compound; space group; theory; remark; bulk over shear modulus; longitudinal sound speed [km/s]; transverse sound speed [km/s]; mean sound speed [km/s]; Debye temperature [K]; minimum lattice thermal conductivity [W/(m K)]
monoclinic Zn2As2O7; C2/c; r2SCAN; -; 1.91; 5.04; 2.80; 3.12; 401; 1.1
monoclinic La2CuSbS6; P21/c; r2SCAN; -; 3.30; 4.55; 2.11; 2.38; 252; 0.62
Ba5CaMg4; P4/mmm; r2SCAN; metallic, and in good metals electrons carry most of the heat; 1.48; 3.06; 1.83; 2.02; 170; 0.30
orthorhombic FeB4; Immm; r2SCAN; metallic, and in good metals electrons carry most of the heat; 1.29; 11.3; 6.95; 7.66; 1181; 3.8
Sr3Rh2Cu; R-3c; r2SCAN; metallic, and in good metals electrons carry most of the heat; 2.23; 3.79; 2.01; 2.24; 223; 0.48
orthorhombic CrFe6Al5; Cmmm; r2SCAN; metallic, and in good metals electrons carry most of the heat; 1.49; 6.01; 3.58; 3.96; 509; 1.4
tetragonal PdAg9Au2; P4/mmm; r2SCAN; metallic, and in good metals electrons carry most of the heat; 3.42; 3.69; 1.69; 1.91; 221; 0.59
orthorhombic Ca3Sn2O7; Cmc21; r2SCAN; -; 2.07; 6.96; 3.77; 4.21; 532; 1.5
orthorhombic SnGeAs2; Ima2; r2SCAN; metallic, and in good metals electrons carry most of the heat; 2.00; 4.16; 2.28; 2.54; 267; 0.60
tetragonal Fe3Co; I4/mmm; r2SCAN; metallic, and in good metals electrons carry most of the heat; 1.92; 6.41; 3.56; 3.96; 523; 1.5
tetragonal CaSi2; I41/amd; r2SCAN; metallic, and in good metals electrons carry most of the heat; 1.52; 6.89; 4.07; 4.51; 491; 1.1
tetragonal Sc4Ru3Si; P4/mmm; r2SCAN; metallic, and in good metals electrons carry most of the heat; 2.19; 5.87; 3.13; 3.50; 408; 1.0